DFT results

In4Ga4S3Se5 (space group P3m1); r2SCAN+D3(BJ); hole effective mass (harmonic mean over directions) 0.326 mₑ